First-principles data

* (2×1)-reconstructed Si(100) surface with each dimer atom capped by a single H, band of the C-C stretch of CH3 bonded to C (mixed with the skeletal bend at C bonded to three C and Hf; 2 modes per cell) at the reacting site after the step Si-H* + Hf(MeCp)2Me(OMe) → Si-Hf(MeCp)2(OMe)* + CH4, 1.2 nm² cell: DFT (PBEsol) (remark: the product may have lower forms) mean length of the bonds involved in the stretch 1.491 Å
* amorphous HfO₂ with 6.7 OH/nm², band of the Hf-O stretch of O bonded to Hf and Mo (the lower in wavenumber of 2 such; one mode per cell) at the reacting site after the step O-H* + MoO2Cl2 → O-MoO2Cl* + HCl, 1.2 nm² cell: DFT (PBEsol) (remark: one small patch, and a learned potential made the glass; the product may have lower forms) mean length of the bonds involved in the stretch 2.143 Å
* α-cristobalite SiO2(101) with 4.9 single silanols per nm², band of the O-H stretch of OH bonded to Si (the higher in wavenumber of 2 such; one mode per cell) at the reacting site after the step Zn-O-H* + HfCl4 → Zn-O-HfCl3* + HCl (earlier: ZnMe2 binds at O-H and loses Me as CH4, then H2O replaces the grafted group's Me with OH, releasing CH4), 1.6 nm² cell: r2SCAN+rVV10 (remark: the product may have lower forms) mean length of the bonds involved in the stretch 0.961 Å, Cartesian harmonic force constant k coupling the two atoms along their bond 50.1 eV/Å²
* β-Si₃N₄(0001) with NH₂ and NH coverages of 6.0 and 6.0 nm⁻², band of the N-H stretch of weakly hydrogen-bonded NH bonded to two Si (2 modes per cell) at the reacting site after the step N-H* + N-Hf(NH2)3* → (N)2Hf(NH2)2* + NH3 (earlier: HfCl4 binds at N-H and loses Cl as HCl, then NH3 replaces the grafted group's Cl with NH2, releasing HCl (three times)), 1.5 nm² cell: DFT (PBEsol) (remark: the product may have lower forms) mean length of the bonds involved in the stretch 1.033 Å
* amorphous InGaZnO₄ with 6.9 OH/nm², band of the O-H stretch of OH bonded to Ga (one mode per cell) at the reacting site before the step O-GaMe2* + H2O → O-GaMe(OH)* + CH4 (earlier: GaMe3 binds at O-H and loses Me as CH4), 1.2 nm² cell: r2SCAN+rVV10 (remark: one small patch, and a learned potential made the glass) mean length of the bonds involved in the stretch 0.961 Å, Cartesian harmonic force constant k coupling the two atoms along their bond 50.3 eV/Å²